First-principles data

Th3P4-type Nd3Te4
functional: r2SCAN+rVV10
remark: 4f levels left out
theoretical band gap: 0.00 eV